First-principles data

Calculations on Pt2Si in I4/mmm with DFT-r2SCAN (remark: not checked against measurements) yield a bulk ballistic conductance per unit area along [010] at 300 K of 0.497 ×10¹⁵ S/m².